Calculated properties

| formula | case | functional | remark | binding energy (positive if bound) relative to interstitial F 6.3 Å into the amorphous InGaZnO4 (Fermi level at the VBM of amorphous InGaZnO4) [eV] | binding energy (positive if bound) relative to interstitial F 6.3 Å into the amorphous InGaZnO4 (Fermi level at mid-gap of amorphous InGaZnO4) [eV] | binding energy (positive if bound) relative to interstitial F 6.3 Å into the amorphous InGaZnO4 (Fermi level at the CBM of amorphous InGaZnO4) [eV] |
|---|---|---|---|---|---|---|
| near-interface W_Ga plus F in an a-Al$_2$O$_3$/a-InGaZnO$_4$ stack | z = 0.5 Å into amorphous InGaZnO$_4$, with z = 0 at interface 1 | HSE06 | one site in one model; includes a wider rearrangement of the stack; not checked against measurements | -2.27 | 0.35 | 0.49 |